Simulation summary

With r2SCAN+rVV10, we obtain for F on the O sublattice at the 180° domain boundary on (010) in polar orthorhombic Hf₀.₅Zr₀.₅O₂ (Pca2_1, No. 29) (with the tetragonal pattern reversed and the polar layers in register, which is locally Pbca, cations ordered in planes that alternate along c, charge +1, defect at (0.25, 0.25, 0.25) of the non-polar parent's cell, 4-fold O site, one defect per 53 Å² of wall) a minimum F bond length at the lowest-energy domain-wall site of 2.17 angstrom, a QB(F), lowest-energy site at the wall of -0.82 e, a min. F bond length (preferred domain) of 2.17 angstrom and a Bader charge on F in the energetically favored domain of -0.82 e.